Computed values

Within HSE06, MgCdS2 [No. 115] is found to have a unit cell dimension a of 4.090 angstrom and a unit-cell edge length c of 5.746 angstrom.
Within PBEsol, a zinc-for-sulfur substitution in orthorhombic InS [No. 58] (substitution level 1/16) is found to have a unit cell dimension a of 3.922 angstrom, a b lattice parameter of 11.43 angstrom, a unit-cell edge length c of 3.918 angstrom, an average of the 3 shortest interatomic distances from the doping site of 2.729 angstrom and a volume change per atom of -4.836 %.
Within r2SCAN, a zinc-for-germanium substitution in Mn2Ge [No. 194] (substitution level 1/12) is found to have a unit cell dimension a of 4.254 angstrom, a unit-cell edge length c of 5.287 angstrom, an average of the 11 shortest interatomic distances from the doping site of 2.684 angstrom and a volume change per atom of 0.720 %.
La2InGe2 [P4/mbm] was studied in PBEsol, where its unit cell dimension a equals 7.593 angstrom, its unit-cell edge length c equals 4.400 angstrom, its ρ_calc equals 7.042 g/cm³, its mean nearest-neighbor separation equals 2.853 angstrom and its average nearest-neighbor distance around La (CN = 15) equals 3.519 angstrom.
Within r2SCAN, MnFeAl2 [Fm-3m] (remark: doubtful: the cell may not be fully relaxed) is found to have a unit cell dimension a of 5.873 angstrom.
Mg2Cd3Se2Te3 [Imm2] was studied in r2SCAN, where its unit cell dimension a equals 4.496 angstrom, its b lattice parameter equals 4.501 angstrom and its unit-cell edge length c equals 31.49 angstrom.
Within PBEsol, an osmium-for-iron substitution in FeRhCu2 [No. 119] (substitution level 1/8) is found to have a unit cell dimension a of 3.672 angstrom, a unit-cell edge length c of 7.198 angstrom, an average of the 12 shortest interatomic distances from the doping site of 2.592 angstrom and a volume change per atom of 0.695 %.
Ti4SnSiN2 [No. 187] was studied in r2SCAN, where its unit cell dimension a equals 3.049 angstrom and its unit-cell edge length c equals 13.20 angstrom.
Within r2SCAN+rVV10, a silver-for-tellurium substitution (next to 3 As) in Ge2As2Te5 [No. 164] (substitution level 1/20) is found to have a unit cell dimension a of 4.099 angstrom, a unit-cell edge length c of 16.44 angstrom, an average of the 3 shortest interatomic distances from the doping site of 2.737 angstrom and a volume change per atom of -3.513 %.
Within HSE06, NaInAs [P-1] is found to have a unit cell dimension a of 4.233 angstrom, a b lattice parameter of 5.614 angstrom, a unit-cell edge length c of 7.523 angstrom, a ρ_calc of 4.345 g/cm³, a mean nearest-neighbor separation of 2.796 angstrom and an average nearest-neighbor distance around As (CN = 7) of 2.933 angstrom.
Within r2SCAN, a thallium-for-aluminum substitution in Pd3Ag2Al [No. 12] (substitution level 1/6) is found to have a unit cell dimension a of 4.228 angstrom, a b lattice parameter of 12.67 angstrom, a unit-cell edge length c of 7.021 angstrom, an average of the 12 shortest interatomic distances from the doping site of 2.844 angstrom and a volume change per atom of 1.712 %.
S substituting for N in H4FeNBr3 [P63] (1 in 4) was studied in r2SCAN, where its unit cell dimension a equals 7.612 angstrom, its unit-cell edge length c equals 6.180 angstrom and its average of the 4 shortest interatomic distances from the doping site equals 1.588 angstrom.